Computed values

At the r2SCAN+rVV10 level, AcSbTe3Se [P4/nmm] shows a formation energy E$_f$ of the most favorable swap defect between two different elements of -0.15 eV.

At the PBE level, Heusler Co$_2$MnSn shows a formation energy E$_f$ of the most favorable swap defect between two different elements of 1.33 eV.